Calculated properties

[HSE06] Ti adatom on free-standing monolayer InSe (remark: not checked against measurements): neutral defect formation energy (hcp titanium reference) = 1.82 eV
[HISS] O-vacancy defect near the interface between SiO2 and Si(110), z = 0.6 Å into a-SiO2 (z = 0 at interface 2), bonding neighbors: 2 Si (remark: one site in one model; not converged with the cell's size; the same calculation in HSE06 missed its lab check): spacing of the (q/q−1) and (q+1/q) charge transition levels, U_eff = ε(q/q−1) − ε(q+1/q), at q = +1 = -2.49 eV
[r²SCAN] Σ77 (645)[11-2] symmetric tilt grain boundary in fcc Ir: nearest-neighbour Ir–Ir spacing (minimum) = 2.50 angstrom
[PBEsol] Pca2₁ Hf0.5Zr0.5O2 with 12.5% Y on cation sites, compensated by vacancies on 3.12% of O sites, zero stress, single Hf14Zr14Y4O62 SQS, single domain, axis 1 ∥ long axis, axis 3 ∥ P (fluorite reference) (remark: not checked against measurements): piezoelectric tensor element e31 = 0.24 C/m², piezoelectric tensor element e32 = -1.01 C/m², piezoelectric tensor element e15 = 0.25 C/m², piezoelectric tensor element e24 = 0.79 C/m²
[transition-state theory on optB88-vdW//r2SCAN+rVV10] amorphous SiO2 surface with an OH density of 4.1 nm⁻², reaction O-H* + MoOCl4 → O-MoOCl3* + HCl at a full inhibitor layer of bis(dimethylamino)dimethylsilane (bound by SiMe2(NMe2)2 + H* → SiC4H12N* + C2H7N; 2.1 per nm²), 1.45 nm² periodic slab, gas held at 10 Pa (remark: not checked against measurements; one patch of a glass that a learned potential made; the adsorbed precursor is ionized, so this holds only at about one per cell; the slab has a lower form; with estimated vibrations): Arrhenius activation energy of the reaction from the adsorbed state at 400 °C = 1.25 eV, base-10 logarithm of the unimolecular rate constant from the adsorbed state in s⁻¹ at 400 °C = 2.5
[ωB97M-V//ωB97X-D3(BJ)] gas-phase dissociation InMe2(SH)⁺ → InMe2⁺ + SH (remark: not checked against measurements): ΔE_diss(0 K) = 0.64 eV
[r2SCAN+rVV10] clean Cu(111) surface, reaction Ru(tmm)(CO)3 → Ru(tmm)(CO)2* + CO* (Ru(tmm)(CO)3 = tricarbonyl(trimethylenemethane)ruthenium) at a full inhibitor layer of hexanethiol (bound by HexSH → C6H13S* + ½ H2; 6.1 per nm²), slab cell with a surface area of 1.48 nm² (remark: not checked against measurements; a surface atom is drawn up, over an unknown barrier; from a constrained structure, not a true saddle): transition-state energy referenced to the reactants at infinite separation = 8.33 eV, transition-state energy relative to the adsorbed state = 8.64 eV, shift of the transition-state energy by the inhibitor, inhibited less uninhibited surface, each at its best site = 9.08 eV
[RPBE ΔSCF on r2SCAN+rVV10 geometries] clean Rh(111) surface, C atom (bonded to 3 F, and to Rh of the surface) of intact adsorbed CF3, surface coverage 1.01 nm⁻² (remark: not checked against measurements): ΔBE(C 1s) vs. C bonded to 4 H in gas-phase CH4, after adding the work function Φ of the adsorbate-free surface = 3.21 eV
[PBE0-D3(BJ) on r2SCAN+rVV10 geometries] organosilicate glass (SiCOH) with one methyl group to three Si (modelled as Si30C10O55H30), reaction Si-CH3 + HCl → Si-Cl + CH4 of one molecule with one Si-CH3 bond, at one 1.83 Å bond picked as typical, with the attacked Si bonded to 3 O and 1 C, and the leaving C to 3 H and 1 Si at angles of 109°, 111° and 112° to the bond (remark: the same calculation in r2SCAN+rVV10 missed its lab check on reaction energies; the glass is a bond-switching model): net reaction energy (zero at infinitely separated molecule and glass, byproduct evolved as free gas, exothermic negative) = -0.97 eV
[LAK ΔSCF on r2SCAN geometries] amorphous HfO2 between TiN(001) electrodes with 5.2 more O per nm², N atom (bonded to 5 Ti at 2.06 to 2.15 Å; 3.1 Å from the defect's centre; in the electrode's outer plane) at F on O's site (1.9 Å into the amorphous HfO2 from the electrode's outer plane) in a stack (remark: atoms' shifts narrowly missed their lab check; one small model of the interface; the stack has a lower, rebuilt form): N 1s XPS peak position in binding energy (EF = 0, calibrated to one measured peak) = 396.55 eV, N 1s CLS vs. the average BE in the defect-free electrode interior = -0.69 eV
[r2SCAN+rVV10] Pd grown pseudomorphically on Rh(110), 1 ML film (remark: the slab's magnetism may be an artefact): Φ = 4.75 eV, min. distance, first deposited layer to substrate rhodium atoms = 2.68 angstrom, first-layer Bader charge per atom = -0.08 e, layer-resolved Hirshfeld spin moment per atom of the top layer, absolute value = 0.06 μB, d-band center of the top layer relative to the Fermi level = -2.14 eV
[ωB97M-V/SMD//B3LYP-D4] neutral Ga–Sb bond hydrolysis in Ga(OH)2(H2O)–SbH2 (GaSb cluster model) in water, model with 3 extra explicit waters, bond hydrolysis in pure water (remark: this method missed its lab check; the change with temperature is unreliable; the metal has fewer neighbors than in many solids, so may react far more easily than its film; the metal may hold too few waters; ωB97M-V's barriers on metals are below measured ones): overall free-energy barrier ΔG‡ (80 °C, largest climb from the reactants or any earlier minimum) = 110.9 kJ/mol, log10(k_Eyring/s⁻¹) per bond at 80 °C in pure water = -3.5, overall free-energy barrier ΔG‡ (160 °C, largest climb from the reactants or any earlier minimum) = 125.9 kJ/mol, log10(k_Eyring/s⁻¹) per bond at 160 °C in pure water = -2.2
[HSE06 ΔSCF on r2SCAN+rVV10 geometries] hydroxylated monoclinic HfO2(-111) surface (2.3 terminal OH/nm², 2.3 bridging OH/nm²), surface O atom (bonded to H and Hf, and to Si of the adsorbate; 0.1 Å above the adsorbate-free surface's top heavy atom) beside reacted SiCl2 (split into ClSi (on Hf and O) and Cl (on Hf)), surface coverage 0.76 nm⁻² (remark: its lab check passed, but had no case like this; other products may be lower): O 1s core-level binding energy (CLBE, from the surface's pre-adsorption vacuum level, aligned to one measured peak) = 538.06 eV, O 1s binding energy shift relative to the substrate peak = 2.87 eV
[r2SCAN + one-dimensional multiphonon theory with HSE06 coupling] hexagonal GaN, Mo interstitial (Mo_i), total magnetic moment 0 μB for q = +4 and 1 μB for q = +3, metastable configuration at q = +3 (remark: a lower electronic state was found; from an extrapolated curve; other routes probably dominate; such values missed their lab check badly, and real capture can be far faster): electron capture cross-section σn at 300 K via direct multiphonon emission, defect charge q = +4 before capture = 1.2e-17 cm²
[LAK with a full core hole on r2SCAN geometries] a-In–Ga–Zn–O with cation ratio In:Ga:Zn = 1:3:6, O atom (neighbours Zn at 1.86 Å (which has 4 O), Zn at 1.90 Å (4 O), Zn at 1.92 Å (4 O)), sample 1, generated by quenching, no defect introduced, smeared by 1 eV, energy axis anchored to the peak position measured for ZnO (remark: not checked against measurements; a learned potential made the glass): maximum cross-section σ_max of the 1st of 3 O K-edge absorption peaks = 0.83 Mb, σ_peak (O K-edge, 2nd of 3 peaks) = 0.82 Mb, oxygen K-edge X-ray absorption cross section at peak 3 of 3 = 0.46 Mb
[r2SCAN+rVV10] (0001)-oriented wurtzite Al0.67Sc0.33N between shorted (110)-oriented molybdenum electrodes, 8 cation planes thick, ordered alloy with zigzag chains of the rarer cation, bcc Mo strained to fit the film, abrupt single-domain model, with 2/3 N added for each outermost cation at its top interface (remark: not checked against measurements; an electrode reconstructed; such voltages were far off in lab checks, mostly with the wrong sign): built-in voltage (ΦBn,top − ΦBn,bottom)/q at D = 0 = 0.49 V
[r²SCAN] wurtzite ZnO (P63mc), Re on Zn's site (remark: this charge state isn't settled): rhenium Bader net charge at a total defect charge of +2 = 2.28 e
[B2GP-PLYP-D3(BJ)//ωB97X-D3(BJ)] the gas-phase dissociative electron attachment e⁻ + InEt2(hmds) → InEt2 + hmds⁻, hmds: bis(trimethylsilyl)amido (remark: not checked against measurements): thermodynamic threshold energy at 0 K = 1.19 eV
[LC-ωPBE-D3(BJ)/SMD//B3LYP-D4] H2O2-induced oxidation in water of the Ge–Si linkage in a Ge(SiH3)(OH)2–SiH3 cluster representing SiGe, reactants plus 6 explicit H2O, etchant conc. 1 M, multistep oxidative route (remark: this method missed its lab check): free energy of the pre-reaction complex with respect to the isolated reactants at 25 °C = 16.8 kJ/mol, Gibbs activation energy ΔG‡ of TS1 measured from the separate reactants (3 H transfers with formation of the Si-O bond, 25 °C) = 83.5 kJ/mol, Gibbs free energy change from the isolated reactants to the first intermediate, in which the bond remains intact, at 25 °C = 64.4 kJ/mol, free-energy change at 25 °C from the separated reactants to the second intermediate (in which the bond is broken and the site left vacant) = 58.6 kJ/mol, Gibbs energy of the third transition state relative to the separated reactants (Ge-O forms, O-O breaks and 2 H transfers, 25 °C) = 113.0 kJ/mol, ΔG(separated reactants → product complex) at 25 °C = -433.5 kJ/mol
[HSE06 on r2SCAN geometries] amorphous InGaO_x (In/Ga = 3/1), In atom (neighbours O at 2.02, 2.11, 2.12 and 2.18 Å; nearest metal Ga at 3.12 Å; 2.41 Å from the defect) at an O vacancy (charge +1; the missing O was bonded to 3 In; nearest metals In at 2.1 Å, In at 2.3 Å, In at 2.4 Å, In at 2.8 Å and Ga at 3.7 Å) (remark: a learned potential made the glass; it may ionize in a larger cell; this form is never the stable one in HSE06): atomic s spin population ρs in the PAW sphere = 0.015 electrons, α minus β p-electron population in the atom's PAW sphere = 0.008 electrons, l = 2 spin population in the atom's PAW augmentation sphere = 0.003 electrons
[ωB97M-V//PBE0-D3(BJ)] gas-phase reaction TaCl3(NH2)2 → TaCl2(NH2)2 + Cl: ΔH_diss(298 K) of the bond = 387.6 kJ/mol, reaction Gibbs energy, ΔrG, at T = 298 K and p = 1 bar = 343 kJ/mol, reaction Gibbs energy, ΔrG, at T = 500 K and p = 1 bar = 314 kJ/mol, reaction Gibbs energy, ΔrG, at T = 700 K and p = 1 bar = 284 kJ/mol
[ωB97M-V//PBE0-D3(BJ)] gas-phase reaction WCl4(NMe2)2 → WCl4(NMe2) + NMe2 (remark: not checked against measurements; unsure, as CCSD(T) disagrees): ΔH_diss(298 K) of the bond = 181.3 kJ/mol, reaction Gibbs energy, ΔrG, at T = 298 K and p = 1 bar = 121 kJ/mol, reaction Gibbs energy, ΔrG, at T = 500 K and p = 1 bar = 80 kJ/mol, reaction Gibbs energy, ΔrG, at T = 700 K and p = 1 bar = 40 kJ/mol
[CCSD(T)//ωB97X-D3(BJ)] the gas-phase ligand exchange Ga(CH3)3 + Zn(C2H5)2 → Ga(C2H5)(CH3)2 + Zn(C2H5)(CH3) (remark: not checked against measurements): heat of reaction ΔH at 298 K = -5.7 kJ/mol
[ωB97M-V//ωB97X-D3(BJ)] gaseous CF3CHI (remark: not checked against measurements): adiabatic electron affinity = 2.06 eV
[r2SCAN+rVV10] vacuum-separated Hf0.5Zr0.5O2 (001) slab containing 6 cation layers and constructed from the monoclinic structure (space group P21/c), hafnium planes alternating with zirconium planes, each surface carrying 2 NH in place of 2 O per 27 Å² cell (remark: not checked against measurements; sensitive to the arrangement of H): ⟨dM–O⟩ for μ_4-O at the higher-E_vac surface = 2.24 angstrom, average Bader charge of O bonded to 4 cations at the surface with the higher vacuum level = -1.37 e
[ωB97X-D3(BJ)] reactant complex of the gas-phase abstraction Rh(C2H4)2(acac) + H → Rh(CH3C(O)CHC(CH2)O)(C2H4)2 + H2, doublet; acac: acetylacetonate: total spin population on the atoms of the first reactant = 0.88
[HSE06+rVV10 on r2SCAN+rVV10 geometries] single Sc atom on freestanding pristine monolayer ZrS2 in the 1T phase (remark: the same calculation in r2SCAN+rVV10 missed its lab check; may not be converged): E_ads at the most favorable site, referenced to the isolated atom, positive for binding = 4.34 eV, energy of the transition state for crossing the sheet, with the free atom as zero = -1.56 eV
[r2SCAN ΔSCF] InGaZnO4 (indium gallium zinc oxide) (P2/m), Ga interstitial (Ga_i), Ga and Zn ordered in rows, charge +1, on the In site with 6 O at 2.15 to 2.21 Å, atom: Ga with 4 O at 1.91 to 1.99 Å and 1 In at 2.39 Å, part of the defect (remark: such values missed their lab check, which had only other elements; metastable, as the same atoms form a lower defect): Ga 2p core-level shift (CLS) referenced to the ideal bulk crystal = -0.12 eV, initial-state component of the gallium 2p XPS chemical shift, referenced to the defect-free host = 0.62 eV, core-hole screening component of the gallium 2p XPS chemical shift vs. the defect-free crystal = -0.74 eV
[r2SCAN on r2SCAN+rVV10 geometries] Mo(110) surface with a 1/2 ML (2×1) oxygen overlayer in threefold sites, intact adsorbed GeH4, surface coverage 0.89 nm⁻² (remark: at best metastable, as a reacted form is lower): Φ (with adsorbate) = 4.57 eV
[harmonic transition-state theory on RPBE//rev-vdW-DF2] cyclo[CH2CH2CH2CH2CH2CH2]* → cyclo[CH2CH2CH2CH2CH2CH]* + H* on Ru(10-15): lg(k_rev/s⁻¹) at 300 °C, site-normalised, unit coverages = 6.3, log10 γ at 300 °C, γ = reaction probability per gas-surface collision = -10.4
[r2SCAN+rVV10] OH-terminated amorphous Al2O3 (7.2 OH nm⁻²), Al atom (bonded to 3 C, and to O of the surface) of intact adsorbed AlMe3, surface coverage 0.90 nm⁻² (remark: one small patch, and a learned potential made the glass; the surface is metastable, as it has a lower form; at best metastable, as a reacted form is lower; a bond of the surface opens): minimum Al–C bond length = 1.97 angstrom, largest bond length d(Al–C) = 1.99 angstrom, interatomic distance of the Al-O bond (adsorbate to substrate) = 1.90 angstrom, perpendicular height above the outermost heavy atom of the adsorbate-free substrate = 1.0 angstrom
[optB88-vdW//rev-vdW-DF2] decomposition of chemisorbed or physisorbed AlFI2 to surface-bound AlI2 and F on Al/Co-terminated CoAl(110) (remark: the same calculation in rev-vdW-DF2 missed its lab check; the barrier may be too low, as DFT didn't follow the whole path): transition-state energy referenced to the vapour-phase reactant = -1.55 eV